compound, space group, system, functional, remark, result, observed
ordered IrGa0.5Al0.5, P4/mmm, -, PBEsol + spin-orbit coupling, -, ħω_max 47 meV, -
Ba2ZrTe2S2, I4/mmm, at 300 K, r2SCAN+rVV10, -, phononic part of the thermal conductivity 3.0 W/m-K; κ_lat without phonon-isotope scattering 3.0 W/m-K; κL at 100 nm grain size 2.4 W/m-K; phonon thermal diffusivity 2.4 mm²/s; ρc_v 1.26 MJ/(m³ K); heat-capacity-weighted relative anharmonic linewidth (% of phonon frequency) 2.9, -
MgGa2SiN4, I-42m, -, DFT (r2SCAN), -, dE_g/dT due to thermal expansion at room temperature -0.10 meV/K; ΔEg from zero-point lattice expansion -65 meV; thermal expansion contribution to the band gap renormalization at room temperature (including zero-point expansion) -77 meV, -
ordered Mg0.5Zn0.5Te, Pna21, T = 300 K, r2SCAN+rVV10, -, lattice contribution to the thermal conductivity along a within one grain of size 100 nm 3.5 W/m-K; grain-interior phonon thermal conductivity parallel to b at 100 nm grain size 3.5 W/m-K; κL along c in a single 100 nm grain 3.7 W/m-K, -
SrCuO2, Cmcm, at 600 K, DFT (r2SCAN), -, size of cubic forces relative to harmonic forces in per cent for classical thermal motion 25; percentage of the inverse lifetime of heat-carrying phonons due to four-phonon collisions 10; coherences' conductivity κC as a percentage of total lattice thermal conductivity 10, -
Sb4Se3, R-3m, CB electrons, r2SCAN + spin-orbit coupling, "The undoped crystal's own electrons and holes change the coefficient by 10 μV/K or more up to 10²⁰ per cm³ at 300 K, up to 10²⁰ at 600 K and up to 10²⁰ at 900 K, and the second set's often at heavier doping and lower temperature too. Those values, of which some even have their sign reversed, hang on the overlap, and on giving electrons and holes the same relaxation time. r2SCAN can close a real gap. HSE06 gives these bands no gap", thermopower S with 1e+18 carriers/cm³ at 600 K 26 μV K⁻¹; thermopower S with 1e+19 carriers/cm³ at 600 K 26 μV K⁻¹; thermopower S with 1e+20 carriers/cm³ at 600 K 16 μV K⁻¹; thermopower S with 1e+21 carriers/cm³ at 600 K -63 μV K⁻¹, -
barium yttrium oxide (BaY2O4), Pnma, free holes, r2SCAN + spin-orbit coupling, -, maximum S²σ/τ at room temperature 9.0 ×10¹⁰ W/(m K² s); maximum S²σ/τ at 600 K 15 ×10¹⁰ W/(m K² s); maximum S²σ/τ at 900 K 16 ×10¹⁰ W/(m K² s), -
RhSbTe, P213, T = 300 K, DFT (r2SCAN), -, cutoff frequency for 50% of the phonon heat transport 66 cm^-1; cutoff frequency for 90% of the phonon heat transport 145 cm^-1, -
LaY3S6, P21/m, free holes, HSE06 + spin-orbit coupling, -, thermopower S with 1e+18 carriers/cm³ at 900 K 597 μV K⁻¹; thermopower S with 1e+19 carriers/cm³ at 900 K 399 μV K⁻¹; thermopower S with 1e+20 carriers/cm³ at 900 K 206 μV K⁻¹; thermopower S with 1e+21 carriers/cm³ at 900 K 51 μV K⁻¹, -
CdO, I4/mcm, at 300 K, DFT (r2SCAN), -, κph ∥ a 6.7 W/m-K; LTC along the b-axis 6.7 W/m-K; lattice thermal conductivity along [001] 11 W/m-K, -
ThTi2O6, C2/m, at 300 K, DFT (r2SCAN), -, size of cubic forces relative to harmonic forces in per cent for classical thermal motion 14; percentage of the inverse lifetime of heat-carrying phonons due to four-phonon collisions 16; coherences' conductivity κC as a percentage of total lattice thermal conductivity 14, -
HoBi, Fm-3m, holes, r2SCAN + spin-orbit coupling, "The undoped crystal's own electrons and holes change the coefficient by 10 μV/K or more up to 10²¹ per cm³ at 300 K, up to 10²¹ at 600 K and up to 10²¹ at 900 K, and the second set's often at heavier doping and lower temperature too. Those values, of which some even have their sign reversed, hang on the overlap, and on giving electrons and holes the same relaxation time. r2SCAN can close a real gap. In the DFT code and without spin-orbit coupling, HSE06 gives these bands no gap", thermopower S with 1e+18 carriers/cm³ at 600 K -12 μV K⁻¹; thermopower S with 1e+19 carriers/cm³ at 600 K -12 μV K⁻¹; thermopower S with 1e+20 carriers/cm³ at 600 K -12 μV K⁻¹; thermopower S with 1e+21 carriers/cm³ at 600 K -1 μV K⁻¹, -
ordered Hg0.125Cd0.875Te, F-43m, -, r2SCAN and r2SCAN+rVV10, -, static εr 11.7, -
theta-aluminum oxide, -, -, DFT (r2SCAN), -, static εr 8.3, Al2O3 (phase not stated): static permittivity 10 (alumina)
FrLuMo2O8, P-3m1, -, r2SCAN+U, -, computed band gap 4.51 eV, -
Sb2TeSe2, R3m, free holes, r2SCAN + spin-orbit coupling, "The undoped crystal's own electrons and holes change the coefficient by 10 μV/K or more up to 10¹⁹ per cm³ at 600 K and up to 10²⁰ at 900 K, and the second set's often at heavier doping and lower temperature too. Those values hang on the gap, and on giving electrons and holes the same relaxation time. r2SCAN usually makes a gap too narrow. HSE06 gives these bands a gap of 0.32 eV", maximum S²σ/τ at room temperature 25 ×10¹⁰ W/(m K² s); maximum S²σ/τ at 600 K 57 ×10¹⁰ W/(m K² s); maximum S²σ/τ at 900 K 90 ×10¹⁰ W/(m K² s), -
AgIn2PSe2, I-4m2, -, r2SCAN + spin-orbit coupling, "The undoped crystal's own electrons and holes change the coefficient by 10 μV/K or more up to 10¹⁹ per cm³ at 600 K and up to 10¹⁹ at 900 K, and the second set's often at heavier doping and lower temperature too. Those values, of which some even have their sign reversed, hang on the gap, and on giving electrons and holes the same relaxation time. r2SCAN usually makes a gap too narrow. HSE06 gives these bands a gap of 0.81 eV", thermoelectric power of the undoped crystal at room temperature -449 μV K⁻¹; thermoelectric power of the undoped crystal at 600 K -215 μV K⁻¹; thermoelectric power of the undoped crystal at 900 K -144 μV K⁻¹, -
CuAu-ordered In0.5Al0.5As, P-4m2, free holes, r2SCAN + spin-orbit coupling, -, thermopower S with 1e+18 carriers/cm³ at room temperature 380 μV K⁻¹; thermopower S with 1e+19 carriers/cm³ at room temperature 218 μV K⁻¹; thermopower S with 1e+20 carriers/cm³ at room temperature 113 μV K⁻¹; thermopower S with 1e+21 carriers/cm³ at room temperature 42 μV K⁻¹, -
rock-salt HfC, Fm-3m, at 300 K, DFT (r2SCAN), -, median MFP of heat-carrying phonons 110 nm; median vg (heat carriers) 2.3 km s⁻¹; median lifetime of the phonons responsible for heat conduction 40 ps, -
SiAsSe, Pnna, -, r2SCAN+rVV10, -, max. phonon frequency 495 cm^-1; average phonon wavenumber 221 cm^-1; Debye temperature from the mean phonon frequency 424 K; largest frequency gap in the phonon band structure 113 cm^-1; zero-point energy 41.1 meV atom⁻¹; gravimetric heat capacity at constant volume (298 K) 0.365 kJ/(kg K), -
ordered Cd0.75Zn0.25Te, P-43m, -, r2SCAN + spin-orbit coupling, -, thermoelectric power of the undoped crystal at 600 K -618 μV K⁻¹; thermoelectric power of the undoped crystal at 900 K -401 μV K⁻¹, -
wesselsite (strontium copper tetrasilicate), -, -, DFT (r2SCAN), -, computed band gap 2.16 eV, -
Ba3Y2O6, I4/mmm, holes, HSE06 + spin-orbit coupling, -, maximum S²σ/τ at room temperature 7.9 ×10¹⁰ W/(m K² s); maximum S²σ/τ at 600 K 25 ×10¹⁰ W/(m K² s); maximum S²σ/τ at 900 K 38 ×10¹⁰ W/(m K² s), -
Sr4Bi2O, I4mm, -, DFT (r2SCAN), -, powder d_eff 8.32 pm/V; maximum SHG coefficient d for parallel pump and harmonic polarizations 9.27 pm/V; Miller coefficient 0.023 pm/V, -
Pb3Zn3WO6(PO4)2, P321, -, DFT (r2SCAN), -, distance to the convex hull 0.0 meV atom⁻¹; cohesive energy Ec 4.94 eV per atom; calculated density 6.76 g/cm³; DFT+SOC formation energy -1.968 eV per atom, -
YScN2, P4/mmm, free holes, r2SCAN + spin-orbit coupling, "The undoped crystal's own electrons and holes change the coefficient by 10 μV/K or more up to 10¹⁹ per cm³ at 600 K and up to 10¹⁹ at 900 K, and the second set's often at heavier doping and lower temperature too. Those values, of which some even have their sign reversed, hang on the gap, and on giving electrons and holes the same relaxation time. r2SCAN usually makes a gap too narrow. HSE06 gives these bands a gap of 0.97 eV", maximum S²σ/τ at room temperature 10 ×10¹⁰ W/(m K² s); maximum S²σ/τ at 600 K 36 ×10¹⁰ W/(m K² s); maximum S²σ/τ at 900 K 79 ×10¹⁰ W/(m K² s), -
Ba2SrCaSb2O, Immm, free holes, HSE06 + spin-orbit coupling, -, thermopower S with 1e+18 carriers/cm³ at 900 K 444 μV K⁻¹; thermopower S with 1e+19 carriers/cm³ at 900 K 326 μV K⁻¹; thermopower S with 1e+20 carriers/cm³ at 900 K 145 μV K⁻¹; thermopower S with 1e+21 carriers/cm³ at 900 K 61 μV K⁻¹, -
Mg2Cr2O7, P-1, -, r2SCAN+U, without LO-TO splitting, ω_max(Γ) 1046 cm^-1, -
Ag2B2Se3S, C2, -, DFT (r2SCAN), -, highest linear electro-optical (Pockels) coefficient 2.58 pm/V; largest product of the cubed refractive index and the Pockels coefficient 58.7 pm/V; maximum electro-optic figure of merit n³r/ε (ε along the field) 5.52 pm/V, -
rock-salt lead(II) selenide, -, free holes, HSE06 + spin-orbit coupling, -, thermopower S with 1e+18 carriers/cm³ at room temperature 250 μV K⁻¹; thermopower S with 1e+19 carriers/cm³ at room temperature 115 μV K⁻¹; thermopower S with 1e+20 carriers/cm³ at room temperature 53 μV K⁻¹, -
LaRhGe2, Cmcm, -, DFT (r2SCAN), -, "resistivity temperature coefficient α at room temperature 0.35 % per K; electrical resistivity at 77 K 5.8 micro-ohm cm; resistivity of a 8 nm nanowire along the most favorable of the three axes at room temperature 29 micro-ohm cm; current-weighted electron mean free path at room temperature 5.0 nm; transport relaxation time τtr (Drude model, 300 K) 7.4 fs; electronic part of the thermal conductivity at room temperature derived from the electrical resistivity via the W–F law 24 W/m-K", -
K2Ni3S4, Fddd, electrons, HSE06 + spin-orbit coupling, -, maximum S²σ/τ at room temperature 23 ×10¹⁰ W/(m K² s); maximum S²σ/τ at 600 K 40 ×10¹⁰ W/(m K² s); maximum S²σ/τ at 900 K 45 ×10¹⁰ W/(m K² s), -